Simulation summary

cubic CaPdCu4 intermetallic (F-43m, cubic) by r2SCAN -> mean atoms-in-molecules (AIM) basin volume for Ca 11.7 Å3, mean atoms-in-molecules (AIM) basin volume for Pd 20.1 Å3, mean atoms-in-molecules (AIM) basin volume for Cu 13.6 Å3